L12 Pt3In (Pm-3m)
functional: AM05
electronic density of states near the Fermi level (within about 0.2 eV): 0.741 states/eV per atom
mean Fermi velocity ⟨vF⟩: 3.995 10⁵ m/s